DFT results

Al(CH$_3$)Cl* → AlCl* + CH$_3$* on Mo(111) | r2SCAN+rVV10//rev-vdW-DF2 (remark: the same calculation in rev-vdW-DF2 missed its lab check) | activation barrier from the adsorbed reactant: 0.53 eV
the reaction Ru(C2H5)(CO)2* → Ru(CO)2* + C2H5* on Ru(0001) | rev-vdW-DF2 (remark: this method missed its lab check) | activation barrier from the adsorbed reactant: 0.91 eV